## tetragonal MnPt₆Zr (space group P4/mmm)
r²SCAN results
surface energy of the most stable facet and termination: 1.84 J/m2
work function of the most stable termination of the lowest-energy surface: 5.24 eV

## rhombohedral BiSc₂Te (space group R-3m)
r²SCAN results
surface energy of the most stable facet and termination: 0.43 J/m2
work function of the most stable termination of the lowest-energy surface: 3.50 eV